DFT results

At the PET-OMAD-S (machine-learned potential) level, an I atom occupying a Se lattice site (ISe) (site 5 of 7) in Ta2W2Se7Te [P3m1] (1/21 substitution) (remark: doubtful: it includes the strain energy of another functional's geometry) shows a ΔE_sub of 1.27 eV.
According to PBEsol, In substituting for Zn in ZnGaAlO4 [Imma] (1 in 4) has a ΔE_sub of 2.07 eV.
According to PET-OMat-S (machine-learned potential), a Bi atom occupying a Zn lattice site (BiZn) in ZnSiPAs [R3m] (1/7 substitution) (remark: doubtful: it includes the strain energy of another functional's geometry) has a ΔE_sub of 1.99 eV.
According to PET-OMat-S (machine-learned potential), a Bi atom occupying a Te lattice site (BiTe) in Sn2S2SeTe [P3m1] (+1% biaxial strain in the (0001) plane (indexed on the ordered cell), 1 in 4) (remark: doubtful: it includes the strain energy of another functional's geometry) has a ΔE_sub of 0.16 eV.
At the r2SCAN+D3(BJ) level, a Si atom occupying a P lattice site (SiP) in PAsO4 [Pnma] (1/8 substitution) shows a ΔE_sub of 0.93 eV.
According to PBEsol, Sn substituting for Zn in Li3Zn [Fm-3m] (1 in 8) has a ΔE_sub of -1.45 eV.
At the PBEsol level, B substituting for C in Nb2CSn MAX phase [P63/mmc] (1 in 8) shows a ΔE_sub of 0.16 eV.
According to PBE+D3(BJ), a P atom occupying a Se lattice site (PSe) (site 1 of 2) in γ-gallium selenide (+2% biaxial strain in the (0001) plane, 1/14 doping) has a ΔE_sub of 1.30 eV.